Relaxed structures from a DFT study of these cases:
- an O vacancy with added 2 F near the interface of SiO2 on Si(001) (model 3)
- an O vacancy near the interface of SiO2 on Si(001) (model 3)

They can include metastable forms and reference structures, such as a clean host or a free molecule. Learned potentials proposed many of the starting structures, and made any amorphous part.

A periodic cell (F2H6O68Si133), relaxed in HSE06:
209
Lattice="10.8886 0 0 0 10.8886 0 0.5359 0.1607 30.0152" pbc="T T T"
O 2.827 8.2 0.171
O 8.326 2.723 0.266
Si 4.421 4.111 0.643
Si 1.671 7.105 0.607
Si 1.308 1.285 0.714
Si 3.942 9.32 0.653
Si 7.266 1.569 0.779
Si 9.439 3.791 0.849
Si 7.477 7.394 0.801
Si 9.168 9.111 0.773
Si 2.846 5.43 1.849
Si 2.847 0.049 1.985
Si 8.346 5.537 1.995
Si 0.119 8.219 1.982
Si 5.599 8.229 1.961
Si 5.7 2.782 2.064
Si 8.327 10.865 2.107
Si 0.07 2.632 2.169
Si 4.251 1.409 3.334
Si 1.515 4.111 3.316
Si 4.241 6.784 3.268
Si 7.003 4.183 3.407
Si 9.742 6.813 3.388
Si 1.477 9.589 3.355
Si 6.866 9.593 3.415
Si 9.658 1.294 3.522
Si 2.885 8.189 4.635
Si 2.895 2.782 4.688
Si 0.203 5.465 4.735
Si 5.585 5.499 4.721
Si 8.312 8.202 4.689
Si 5.567 0.079 4.766
Si 8.328 2.772 4.759
Si 0.178 10.883 4.818
Si 1.545 1.424 6.074
Si 6.952 1.432 6.107
Si 4.246 4.137 6.083
Si 9.72 4.115 6.091
Si 1.553 6.86 6.061
Si 6.958 6.858 6.067
Si 9.662 9.535 6.107
Si 4.208 9.559 6.055
Si 2.886 0.059 7.421
Si 8.329 0.058 7.444
Si 0.193 2.768 7.448
Si 2.906 5.523 7.44
Si 8.336 5.49 7.407
Si 0.17 8.195 7.431
Si 5.599 8.231 7.416
Si 5.614 2.796 7.454
Si 4.251 1.424 8.776
Si 9.713 1.412 8.804
Si 7.006 4.145 8.803
Si 1.55 4.15 8.783
Si 9.69 6.838 8.774
Si 4.259 6.894 8.815
Si 1.511 9.604 8.77
Si 6.95 9.59 8.784
Si 5.605 0.082 10.134
Si 2.93 2.81 10.133
Si 5.652 5.524 10.138
Si 11.054 5.487 10.122
Si 8.326 8.214 10.106
Si 2.885 8.301 10.145
Si 8.381 2.787 10.171
Si 11.065 10.942 10.167
Si 1.501 6.899 11.426
Si 6.985 1.418 11.485
Si 1.57 1.455 11.473
Si 4.316 4.161 11.497
Si 7.001 6.875 11.514
Si 9.664 9.56 11.479
Si 4.234 9.681 11.536
Si 9.757 4.142 11.552
Si 2.93 5.604 12.728
Si 10.992 8.173 12.825
Si 5.61 8.273 12.806
Si 8.297 10.903 12.834
Si 2.921 0.221 12.927
Si 0.277 2.782 12.889
Si 5.705 2.813 12.871
Si 8.372 5.508 12.883
Si 1.464 9.62 14.036
Si 9.689 1.389 14.112
Si 1.709 4.243 14.149
Si 4.25 6.939 14.143
Si 6.913 9.57 14.238
Si 4.328 1.62 14.346
Si 7.049 4.17 14.282
Si 9.675 6.834 14.311
Si 2.825 8.363 15.394
Si 10.926 10.788 15.434
Si 3.594 3.639 15.488
Si 0.277 5.434 15.537
Si 5.415 5.391 15.503
Si 5.604 0.102 15.626
Si 8.476 2.747 15.579
Si 8.124 8.075 15.644
O 1.113 0.843 16.264
Si 1.694 6.846 16.746
Si 10.297 3.668 16.816
Si 7.306 1.161 16.887
Si 4.042 9.705 16.854
Si 9.337 9.669 16.861
F 3.098 6.196 17.205
Si 6.649 6.883 17.172
O 8.324 10.859 17.331
Si 0.876 1.896 17.464
H 3.143 10.622 17.596
Si 3.279 3.47 17.789
O 2.374 2.145 18.071
H 9.841 4.128 18.143
O 0.927 7.266 18.109
O 4.83 3.532 18.244
O 9.857 8.972 18.247
O 6.811 1.85 18.276
Si 5.279 8.442 18.36
O 10.861 1.148 18.581
F 2.499 4.496 18.72
O 9.391 6.399 18.842
O 7.379 4.348 18.857
Si 10.464 7.625 18.91
Si 6.246 3.19 18.955
Si 7.833 5.914 19.07
O 5.951 9.652 19.279
O 4.592 7.447 19.482
Si 10.783 1.097 20.188
O 10.893 7.979 20.426
O 5.868 2.931 20.486
O 9.219 1.053 20.624
O 0.642 2.403 20.745
O 7.646 6.182 20.679
O 0.59 10.609 20.697
O 4.639 0.643 20.815
Si 5.594 10.23 20.761
O 3.248 2.815 21.082
Si 4.441 7.532 21.097
Si 4.703 2.179 21.319
Si 10.855 9.282 21.384
O 1.515 4.762 21.529
O 2.935 7.085 21.465
O 4.796 9.053 21.543
O 6.968 10.675 21.462
Si 1.755 3.149 21.637
O 9.298 9.566 21.725
Si 8.515 10.977 21.722
O 5.447 6.559 21.895
Si 6.94 6.007 22.135
Si 2.268 5.921 22.365
O 6.909 4.461 22.635
O 0.78 9.01 22.742
O 5.188 2.382 22.85
O 8.687 0.816 23.139
O 1.543 2.589 23.134
O 3.461 5.162 23.145
O 7.638 6.867 23.326
O 1.305 6.571 23.482
Si 6.172 3.412 23.632
H 1.952 3.043 23.874
Si 0.615 7.953 23.948
O 9.954 7.664 24.193
O 7.217 2.524 24.478
Si 8.062 1.152 24.573
O 5.31 4.271 24.695
Si 3.905 5.051 24.679
Si 8.518 7.153 24.658
O 7.125 10.785 25.012
O 2.723 4.163 25.346
O 4.055 6.511 25.336
O 1.259 8.539 25.291
O 8.691 5.774 25.507
O 9.305 1.398 25.575
O 7.898 8.314 25.616
O 5.395 8.794 25.774
H 2.781 10.499 25.778
Si 6.847 9.502 25.962
O 0.752 2.661 26.214
Si 4.503 7.607 26.439
Si 2.086 9.37 26.405
Si 10.143 2.213 26.681
Si 2.034 3.534 26.659
O 9.343 3.593 26.998
Si 8.967 5.174 26.985
O 3.18 8.327 27.034
O 3.137 2.596 27.37
O 5.325 4.116 27.443
O 1.076 9.95 27.531
O 6.923 10.107 27.473
O 1.642 4.754 27.631
O 5.36 6.793 27.557
O 10.201 6.009 27.661
O 5.396 1.419 27.761
O 7.611 5.38 27.834
O 10.342 1.177 27.915
Si 4.593 2.792 28.038
Si 6.029 5.425 28.113
Si 6.17 0.203 28.517
Si 0.579 5.529 28.561
Si 11.037 10.754 28.583
O 9.944 9.732 29.211
O 1.377 6.726 29.3
O 5.104 10.195 29.337
H 7.734 7.305 29.384
O 7.232 0.911 29.5
O 4.437 3.101 29.621
O 10.889 4.476 29.627
H 2.38 2.388 29.747
O 5.788 5.342 29.718
O 1.002 0.331 29.87

A periodic cell (F2H6O68Si133), relaxed in HSE06:
209
Lattice="10.8886 0 0 0 10.8886 0 0.5359 0.1607 30.0152" pbc="T T T"
O 2.825 8.181 0.183
O 8.322 2.702 0.276
Si 4.41 4.106 0.64
Si 1.673 7.087 0.629
Si 1.297 1.273 0.73
Si 3.939 9.306 0.656
Si 7.253 1.557 0.792
Si 7.466 7.377 0.8
Si 9.157 9.1 0.766
Si 9.439 3.769 0.855
Si 2.838 5.408 1.871
Si 2.829 0.02 1.994
Si 8.33 5.513 1.992
Si 0.101 8.197 1.985
Si 5.588 8.205 1.969
Si 5.675 2.764 2.067
Si 8.307 10.841 2.115
Si 0.053 2.608 2.189
Si 4.229 1.38 3.343
Si 1.499 4.081 3.334
Si 4.231 6.76 3.286
Si 6.983 4.159 3.411
Si 9.721 6.785 3.392
Si 1.459 9.558 3.366
Si 6.849 9.564 3.428
Si 9.637 1.264 3.535
Si 2.862 2.735 4.706
Si 0.17 5.429 4.745
Si 5.565 5.465 4.739
Si 2.857 8.15 4.651
Si 8.287 8.162 4.702
Si 5.537 0.041 4.777
Si 8.295 2.736 4.768
Si 0.15 10.842 4.83
Si 1.508 1.373 6.102
Si 6.919 1.394 6.12
Si 4.215 4.091 6.089
Si 9.684 4.076 6.104
Si 1.52 6.815 6.073
Si 6.936 6.821 6.093
Si 4.178 9.518 6.072
Si 9.635 9.491 6.12
Si 8.303 5.44 7.436
Si 2.861 5.459 7.445
Si 0.134 8.145 7.447
Si 5.562 8.186 7.44
Si 0.141 2.716 7.467
Si 5.569 2.747 7.468
Si 2.845 10.886 7.451
Si 8.291 10.896 7.451
Si 4.205 1.372 8.796
Si 9.652 1.359 8.826
Si 1.508 4.085 8.801
Si 6.95 4.095 8.823
Si 4.211 6.822 8.815
Si 9.667 6.785 8.8
Si 1.474 9.529 8.808
Si 6.914 9.553 8.805
Si 8.281 8.156 10.116
Si 2.872 2.739 10.164
Si 8.292 2.718 10.196
Si 11.028 5.422 10.152
Si 5.578 5.458 10.161
Si 2.845 8.19 10.175
Si 5.559 10.93 10.161
Si 11.018 10.888 10.178
Si 1.521 1.374 11.513
Si 4.246 4.089 11.539
Si 9.688 4.072 11.535
Si 1.501 6.773 11.506
Si 6.928 6.825 11.51
Si 9.614 9.509 11.479
Si 4.204 9.586 11.524
Si 6.877 1.396 11.566
Si 8.267 5.42 12.839
Si 10.955 8.101 12.794
Si 5.578 8.227 12.845
Si 8.219 10.841 12.827
Si 2.884 0.072 12.92
Si 11.077 2.718 12.883
Si 2.911 5.46 12.883
Si 5.551 2.773 13.001
Si 1.451 9.479 14.047
Si 9.603 1.322 14.082
Si 1.589 4.085 14.248
Si 9.575 6.783 14.192
Si 4.261 6.888 14.225
Si 6.96 4.166 14.339
Si 6.88 9.542 14.293
Si 4.194 1.427 14.425
Si 10.918 10.742 15.346
Si 10.97 5.411 15.443
Si 8.348 2.663 15.54
Si 2.81 8.252 15.467
Si 8.245 8.118 15.599
Si 5.742 5.756 15.672
Si 5.595 10.939 15.742
Si 3.049 3.003 15.839
O 1.057 0.855 16.136
Si 10.101 3.665 16.716
Si 1.535 6.722 16.677
Si 9.472 9.633 16.804
Si 4.023 9.621 16.909
Si 7.372 1.091 17.009
Si 4.611 4.295 16.988
F 2.624 5.603 17.046
Si 0.782 2.013 17.232
O 2.29 2.618 17.284
Si 6.94 7.074 17.27
O 8.408 10.76 17.268
O 5.825 3.281 17.431
H 3.119 10.523 17.675
H 9.76 4.106 18.076
O 1.039 7.232 18.128
O 9.987 8.958 18.202
Si 5.412 8.5 18.383
O 7.319 1.716 18.535
F 4.254 4.81 18.465
O 11.107 1.271 18.551
Si 6.655 3.161 18.822
O 7.712 4.379 19.002
O 9.587 6.424 18.995
Si 10.619 7.674 18.95
Si 8.025 5.971 19.158
O 6.039 9.779 19.225
O 4.779 7.515 19.535
Si 10.893 1.256 20.147
O 5.738 3.135 20.129
O 11.099 8.135 20.418
O 4.694 0.782 20.644
O 9.328 1.193 20.574
O 0.654 2.616 20.685
O 7.708 6.335 20.719
Si 5.672 10.39 20.686
O 0.698 10.786 20.715
O 3.239 2.933 20.963
Si 4.718 2.339 21.087
Si 4.568 7.678 21.134
O 1.602 4.963 21.404
Si 10.949 9.441 21.358
O 7.037 10.87 21.38
O 3.048 7.263 21.481
O 4.905 9.221 21.513
Si 8.598 0.207 21.638
Si 1.791 3.344 21.555
O 9.359 9.672 21.576
O 5.533 6.725 22.002
Si 7.018 6.126 22.172
Si 2.333 6.08 22.315
O 5.276 2.518 22.597
O 6.978 4.562 22.604
O 0.78 9.183 22.77
O 8.771 0.837 23.104
O 1.557 2.818 23.06
O 3.468 5.256 23.117
O 1.34 6.715 23.411
O 7.747 6.943 23.366
Si 6.204 3.466 23.52
H 1.98 3.249 23.807
Si 0.671 8.082 23.942
O 10.032 7.764 24.273
O 7.207 2.523 24.358
Si 8.082 1.175 24.511
O 5.303 4.257 24.609
Si 3.924 5.082 24.643
Si 8.601 7.218 24.71
O 7.157 10.802 24.971
O 2.731 4.204 25.313
O 4.105 6.518 25.34
O 1.38 8.643 25.26
O 9.291 1.45 25.545
O 8.756 5.824 25.535
O 7.951 8.362 25.666
O 5.436 8.802 25.755
H 2.867 10.582 25.905
Si 6.875 9.539 25.95
O 0.761 2.672 26.171
Si 4.548 7.621 26.438
Si 2.155 9.419 26.443
Si 2.036 3.554 26.618
Si 10.156 2.228 26.655
O 9.375 3.612 27.001
Si 8.99 5.191 27.006
O 3.233 8.344 27.047
O 3.137 2.617 27.331
O 5.327 4.129 27.427
O 6.92 10.153 27.456
O 1.628 4.756 27.605
O 5.396 6.809 27.562
O 1.097 9.935 27.558
O 10.2 6.022 27.719
O 5.376 1.428 27.769
O 7.619 5.368 27.833
O 10.357 1.167 27.871
Si 4.582 2.81 28.021
Si 6.038 5.427 28.114
Si 6.154 0.214 28.52
Si 0.589 5.509 28.58
Si 11.035 10.754 28.577
O 9.935 9.737 29.207
O 1.4 6.694 29.319
O 5.102 10.184 29.339
H 7.714 7.294 29.385
O 7.216 0.914 29.508
O 4.411 3.121 29.602
O 10.911 4.441 29.64
O 5.787 5.334 29.718
H 2.387 2.379 29.776
O 0.977 0.342 29.873
